Calculated properties

With PBEsol ΔSCF on r²SCAN+rVV10 geometries, we obtain for a Si atom (in Cl3Si; bonded to 3 Cl, and to O of the surface) of reacted SiCl4 (split into Cl3Si (on O) and Cl (on Hf)) on amorphous HfO2 with 6.7 F per nm² (coverage 0.84 per nm²) (remark: not checked against measurements; one small patch, and a learned potential made the glass; the surface is metastable, as it has a lower form; other products may be lower) an E_B(Si 2p3/2) − E_B(Si 2p3/2 of Si bonded to 4 Cl in gas-phase SiCl4) of -1.21 eV. Calculations on gaseous ZrEtCl2 (name: dichloro(ethyl)zirconium) with G0W0@ωB97X-D3(BJ)//ωB97X-D3(BJ) (remark: not checked against measurements) yield a binding energy of occupied level 1 counted down from the HOMO, degenerate levels counted once of 6.9 eV, a binding energy of occupied level 2 counted down from the HOMO, degenerate levels counted once of 9.5 eV, a binding energy of occupied level 3 counted down from the HOMO, degenerate levels counted once of 11.7 eV, a binding energy of occupied level 4 counted down from the HOMO, degenerate levels counted once of 11.9 eV, a binding energy of occupied level 5 counted down from the HOMO, degenerate levels counted once of 12.4 eV and a binding energy of occupied level 6 counted down from the HOMO, degenerate levels counted once of 12.9 eV. With CCSD(T)//ωB97X-D3(BJ), we obtain for the gas-phase ion-pair formation e⁻ + In(iPr)2 → In(iPr)⁺ + iPr⁻ + e⁻ (remark: not checked against measurements) a thermodynamic threshold energy at 0 K of 7.71 eV. With HSE06 ΔSCF, we obtain for a C atom (bonded to 1 O at 1.44 Å and 3 Si at 1.90 to 1.93 Å; 2.5 Å from the defect's centre; 0.1 Å into the 4H-SiC from the interface) at interstitial H (charge +1; 2.1 Å into the 4H-SiC from the interface) in a stack of SiO2 on 4H-SiC(1-100) (remark: atoms' shifts narrowly missed their lab check; one small model of the interface) a defect-induced shift in the C 1s binding energy of the same atom of 1.08 eV. Calculations on the F-43m GaP host with carbon incorporated at 1.56% of the gallium lattice positions (3.9×10²⁰ cm⁻³) (periodic neutral impurities, r2SCAN lattice of the undoped host, spin-orbit coupling neglected) with r2SCAN (remark: not checked against measurements) yield a calculated mean in-gap impurity-band position ⟨E_IB⟩ − E_VBM of 1.36 eV, a calculated onset of the in-gap impurity band (VBM set to zero) of 0.98 eV, a calculated in-gap impurity band top (VBM = 0) of 1.47 eV, an occupied fraction of the impurity-derived gap states of 50 %, a percentage carbon character of the dopant-induced band in the gap of 18 % and a percentage of the dopant-induced band in the gap residing on the atoms next to carbon of 31 %. Calculations on Pd on Ga's site in zinc-blende GaAs (F-43m) (net spin 2 μB at charge +1 and 3 μB at charge 0) with HISS (remark: the spin is unsure) yield a mass-weighted structural difference ΔQ = (Σ m_i ΔR_i²)^½ between charge states +1 and 0 of 1.81 amu^½ Å and a largest atom displacement on changing charge state, +1/0 of 0.07 Å. Calculations on C_{B}-C_{B} in hexagonal BN (at the measured lattice, charge +1, spin 1/2, about C2v symmetry, nucleus: B with 3 N at 1.44 to 1.47 Å, 2.5 Å from the atom with the most spin, mean of 2 alike) with HSE06 yield a ¹¹B quadrupolar coupling constant C_Q of 3.49 MHz, an asymmetry parameter η of 0.24, a net unpaired spin inside the atomic Voronoi polyhedron of 0.024 electrons, an integrated s spin density inside the atomic PAW sphere of 0.001 electrons and an integrated p spin density inside the atomic PAW sphere of 0.013 electrons. With r2SCAN, we obtain for a free-standing 0.8 nm thick (110) film of TiSi2 (Cmcm) (14 atomic layers, both faces Si-terminated and cut 0.40 Å above the next Si layer) a Fermi-level DOS per atom of 0.554 states/(eV atom). Calculations on the reaction Al(TMEDA)* + 3 F* → Al vacancy + AlF3(TMEDA)(g) (TMEDA = tetramethylethylenediamine) at a top Al atom (originally bonded to 5 F) on alpha-AlF3(11-20) (lateral cell area of 1.39 nm²) with RPBE//r²SCAN+rVV10 (remark: not checked against measurements) yield a desorption energy of the etching product of 1.75 eV. With DD-PBE0 on HSE06 geometries, we obtain for the point defect Be_{Si} in diamond cubic Si (Fd-3m) (charge -1, spin 1/2, about Cs symmetry, nucleus: Si with 1 Be at 2.33 Å and 3 Si at 2.35 to 2.36 Å, with the most spin) (remark: probably depends on the cell's size; the isotropic part lacks core polarization) an isotropic ²⁹Si hyperfine parameter A_iso of -70.6 MHz and an axial spin-dipolar term b of the ²⁹Si A-tensor (A∥ = a_iso + 2b) of -20.5 MHz. Calculations on gaseous RuH2(PF3)4 (name: dihydridotetrakis(trifluorophosphine)ruthenium) with G0W0@ωB97X-D3(BJ)//ωB97X-D3(BJ) (remark: not checked against measurements) yield a binding energy of occupied level 1 counted down from the HOMO, degenerate levels counted once of 10.5 eV, a binding energy of occupied level 2 counted down from the HOMO, degenerate levels counted once of 10.9 eV, a binding energy of occupied level 3 counted down from the HOMO, degenerate levels counted once of 11.2 eV, a binding energy of occupied level 4 counted down from the HOMO, degenerate levels counted once of 12.8 eV, a binding energy of occupied level 5 counted down from the HOMO, degenerate levels counted once of 14.2 eV and a binding energy of occupied level 6 counted down from the HOMO, degenerate levels counted once of 14.9 eV. With HISS, we obtain for the point defect C_{Al} in α-Al2O3 (R-3c) (overall spin moment 0 μB when the defect charge is -1, 1 μB when it is -2, metastable arrangement when it is -1) (remark: it has rearranged away from the named sites; one charge is never the lowest (negative U)) a mass-weighted structural difference ΔQ = (Σ m_i ΔR_i²)^½ between charge states -1 and -2 of 6.30 amu^½ Å and a largest atom displacement on changing charge state, -1/-2 of 0.97 Å. Calculations on an unsupported 0.72-nm-thick nanosheet with (100) faces, made of Nb3Al (Pm-3n) (5-layer slab, Al/Nb-terminated on both sides, transport along the lower-conductivity in-plane <100> direction at 300 K) with RPBE on rescaled r²SCAN geometries (remark: not checked against measurements; functionals differ widely on its moments) yield a ballistic electrical conductance per unit transverse length of 5.42 G₀/nm, a ballistic conductance normalised to cross-sectional area of 0.583 ×10¹⁵ S/m², a ballistic conductance per unit area relative to bulk of 0.607 and a fraction of bulk conductivity at the same constant scattering time of 0.521. Calculations on the etch step (*N)2(*NH)Si(SH) + HF(g) + H2O(g) → (*N)2(*NH)SiF + H2O(g) + H2S(g) (HF replacing SH, with H2O as the proton's relay) on β-Si3N4(0001) with 6.0 NH2 and 6.0 NH per nm² (1.50 nm² cell) with RPBE//r²SCAN+rVV10 (remark: not checked against measurements) yield a co-adsorption energy of the two reactant molecules (negative if bound) of -0.62 eV. Calculations on a Cl atom (in Cl4Mo; bonded to Mo, and to Pd of the surface; one of 4 alike) of the adsorbed product of the step MoCl5 → MoCl4* + Cl* on bare Pd(111) (coverage 0.95 per nm²) with r²SCAN ΔSCF on r²SCAN+rVV10 geometries (remark: not checked against measurements; may be in another magnetic state; the product may have lower forms) yield a Cl 2p3/2 BE shift, initial-state part (adsorbate-free surface WF added, reference: Cl bonded to H in gas-phase HCl) of 0.36 eV. With optB88-vdW//rev-vdW-DF2, we obtain for adsorbed Ru(CH2CHCHCH2)(CO)3 on Ru(0001) with preadsorbed CH2CHCHCH2 at 1.9 per nm² (simulation cell of 1.59 nm² in the surface plane) (remark: the same calculation in rev-vdW-DF2 missed its lab check on clean surfaces; a ligand is bound by another atom than usual) an adsorption energy E_ads (negative = bound) of -3.89 eV and a change in adsorbate binding energy from the clean surface (positive = weakened, negative = strengthened) of 0.11 eV. With ωB97X-D3(BJ), we obtain for the gas-phase formation of SiBrI3 and HBr from SiBr2I2 and HI by protonolysis a molar reaction entropy Δ_rS at T = 298 K and p = 1 bar of -4.8 J/(mol K) and a zero-point energy difference (products minus reactants) of 1.1 kJ mol⁻¹. Calculations on the reaction Na-O + NH3 → Na-NH2 + H-O of one molecule with one Na-O bond in amorphous Na2Si2O5 (at one 2.2 Å bond picked for a low transition state and for a low product, with the attacked Na bonded to 3 O, and the leaving O to 1 Si and 2 Na at angles of 87° and 145° to the bond) with r²SCAN+rVV10 (remark: a learned potential made the glass; other bonds change too; includes a lasting rearrangement of the glass) yield a zero-point correction ΔE_ZPE for the intact molecule adjacent to the bond before reaction (vs. isolated molecule and pristine glass) of 0.09 eV, a zero-point vibrational energy (ZPVE) correction to the saddle-point energy relative to the free molecule and the gas-free glass of 0.01 eV and a reaction-energy zero-point correction ΔZPE (free gas and pristine glass as reference) of 0.05 eV. Calculations on a C atom (in C7H12HfNO; bonded to H, 2 C and Hf; one of 5 alike) of the adsorbed product of the step O-Hf(C5H5)(NMe2)2* + H2O → O-Hf(C5H5)(NMe2)(OH)* + HNMe2 (earlier: HfCp(NMe2)3 binds at O-H and loses NMe2 as HNMe2) on hydroxylated monoclinic ZrO2(001), with 7.5 bridging OH per nm² (coverage 0.93 per nm²) with r²SCAN ΔSCF on r²SCAN+rVV10 geometries (remark: its lab check passed, but had no case like this; the product may have lower forms) yield a C 1s core ionization energy (relative to the vacuum level of the surface with no adsorbate, calibrated using one experimental peak) of 289.65 eV. With HSE06 on r²SCAN geometries, we obtain for a Ga atom (neighbours O at 1.80 and 1.85 Å; H at 1.68 Å; nearest metal Zn at 2.77 Å; 1.66 Å from the defect) with the most spin in its sphere at an O vacancy holding one H (charge 0; as H on metal; the missing O was bonded to 2 In and 1 Ga; nearest metals Ga at 1.7 Å, In at 2.0 Å, In at 2.4 Å, Ga at 3.3 Å and Zn at 3.4 Å) in InGaZnO4 (amorphous, quench rate = 3 K/ps) (remark: a learned potential made the glass; it may ionize in a larger cell; this form is never the stable one in HSE06) a local s spin magnetization inside the PAW sphere of 0.109 electrons, a p component of the local spin magnetization in the PAW sphere of 0.109 electrons and a spin-up minus spin-down d occupation in the atom's PAW sphere of 0.011 electrons. With HSE06, we obtain for an O vacancy near the interface of SiO2 on Si-strained Si0.75Ge0.25(001) (5.7 Å into the amorphous SiO2 from interface 1, total charge 0, reaction: Si-Si + HF → Si-F + H-Si) (remark: one path at one site in one model; an end point may not be fully relaxed; not checked against measurements) an E_a,rev of 3.87 eV. With rev-vdW-DF2//r²SCAN+rVV10, we obtain for the reaction P (second layer) + Ge (top layer) → P (top layer) + Ge (second layer) (direct exchange between the top two layers; the two bonded atoms swap places directly, with no adatom or vacancy to help) on clean Ge(001)-2×1 (2.56 nm² cell) (remark: not checked against measurements; the reference surface relaxed to a lower form) a reaction energy (ΔE_rxn) of -0.04 eV and a reaction energy for forming the product at the most favorable site found of -0.07 eV. Calculations on the scission of the Si-N bond of SiF3-N(SiH3)2 (a Si3N4 model cluster) by HF2⁻ in aqueous solution (extra explicit waters: 4, etchant: 1 M, mechanism: associative) with ωB97M-V/C-PCM//B3LYP-D4 (remark: this method missed its lab check) yield a ΔG of the reactant complex vs. separated reactants (25 °C) of 28.3 kJ mol⁻¹, a Gibbs free energy of the first transition state (Si-F bond formation) relative to the separated reactants at 25 °C of 30.4 kJ mol⁻¹, a Gibbs free energy at 25 °C of adduct intermediate Int1 referenced to the infinitely separated reactants of -23.9 kJ mol⁻¹, a Gibbs free energy of TS2 (Si–F bond formation with H transfer) relative to the separated reactants at 25 °C of 5.3 kJ mol⁻¹, a ΔG(separated reactants → adduct Int2) at 25 °C of -9.0 kJ mol⁻¹ and a Gibbs free energy change at 25 °C from the separated reactants to the third transition state (2 H transfers) of 1.1 kJ mol⁻¹. Calculations on the point defect W_{i} in ordered In0.25Al0.75P (P-43m) (alloy with ordered site occupancies, growth conditions best suited to forming the defect, μ_W − μ_W(elemental) = -0.09 eV) with r²SCAN with HSE06 band edges (remark: a lower state may be missing; the defect may not keep this charge in a larger cell; not checked against measurements) yield a formation energy at the VBM for charge state -1 of 7.41 eV.